| compound | space group | case | theory | remark | result |
|---|---|---|---|---|---|
| ZrCo4P2 | P42/mnm, no. 136 | neutral zirconium vacancy defect, 28-atom cell, from the pure elements | PBEsol | - | defect formation energy 3.93 eV |
| LuIrSn | P-62m | (10-10) surface, 19.3 Å film | r²SCAN+SOC | - | work function 3.84 eV |
| Rh2Sn | Pnma | (001) surface, 16.0 Å film | HSE06 | doubtful: it includes the strain energy of another functional's geometry | surface energy 1.73 J/m² |
| hexagonal ZrO | P-62m | Ag substituting for Zr (6-fold site), 1 in 18 | SevenNet-0 (machine-learned potential) | - | substitution energy 2.42 eV |
| Hf3PtS4Se4 | Cm, no. 8 | neutral sulfur vacancy defect (site 1 of 4), 24-atom cell | B3LYP | - | computed widest gap near the Fermi level 1.628 eV; computed gap between filled and empty levels 1.628 eV |
| EuZnSbF | P4/nmm | - | PBEsol | - | energy of formation -1.73 eV per atom |
| LaH2Cl | - | neutral La vacancy in a sheet, 72-atom cell | vdW-DF2 | doubtful: the cell's symmetry or starting geometry may have kept it from a lower structure | work function 5.46 eV |
| Sr2NH | R-3m, no. 166 | - | PET-MAD-S 1.6 (machine-learned potential) | - | energy of formation -0.78 eV per atom |
| CdH2F4 | Fddd, no. 70 | - | SevenNet-l3i5 (machine-learned potential) | - | energy of formation -1.88 eV per atom |
| BaSn2O3 | Imma, no. 74 | - | WC | - | hole mass (harmonic mean over directions) 0.330 m_e |
| Zr3Ti3Au2 | Pmm2 | neutral Zr vacancy (site 2 of 2), 32-atom cell, from the pure elements | r²SCAN+D3(BJ)+SOC | doubtful: it includes the strain energy of another functional's geometry | defect formation energy 2.26 eV |
| Si5CGe4 | I-4, no. 82 | neutral antisite silicon on the germanium sublattice, 40-atom cell | r2SCAN | - | computed widest gap near the Fermi level 0.801 eV; computed gap between filled and empty levels 0.801 eV |
| HfZrS2Te2 | - | ultrathin sheet | optB88-vdW | - | ionization potential 5.11 eV |
| Cr2Ir | Fd-3m, no. 227 | neutral chromium vacancy defect, 24-atom cell, Ir-rich | r2SCAN | - | defect formation energy 0.96 eV |
| Ta4WCr | P4/mmm | neutral Ta vacancy (next to 1 Cr, 9 Ta and 4 W), 24-atom cell, from the pure elements | PBEsol | - | defect formation energy 4.13 eV |
| MgPd2Au5 | Pbam | neutral Mg-on-Pd antisite, 32-atom cell, from the pure elements | PBEsol | - | defect formation energy -0.75 eV |
| MgZn2Hg2Se2Te3 | P1, no. 1 | - | PBEsol+D3 | doubtful: it includes the strain energy of another functional's geometry | energy of formation -0.38 eV per atom |
| Sc4AsS4 | I4/m, no. 87 | germanium on the arsenic site, 1 in 4 | v2-sregTM | - | density of states within about 0.4 eV of the Fermi level 0.313 states/eV per atom |
| AgSCO3F3 | R-3, no. 148 | ultrathin sheet, 2 layers | r²SCAN+D4 | - | electron affinity 3.75 eV |
| Ta2Se | P4/nmm, no. 129 | iron on the tantalum site (14-fold site), 1 in 16 | r2SCAN | doubtful: it includes the strain energy of another functional's geometry | substitution energy 1.13 eV |
| Y2CoNi3Ga4 | P-4m2, no. 115 | neutral nickel vacancy defect (4-fold site), 30-atom cell, from the pure elements | BEEF-vdW | doubtful: it includes the strain energy of another functional's geometry | defect formation energy 0.71 eV |
| NdBr3 | Cmcm, no. 63 | ultrathin sheet, 1 layer | r²SCAN+D3(BJ) | doubtful | mean electron mass 3.59 electron masses |
| Sc2Ni | Fd-3m, no. 227 | - | r2SCAN | - | energy of formation -0.34 eV per atom |
| Pd3Au12In | P4/mmm, no. 123 | neutral palladium vacancy defect (site 1 of 2), 32-atom cell, from the pure elements | SevenNet-0 (machine-learned potential) | - | defect formation energy 0.61 eV |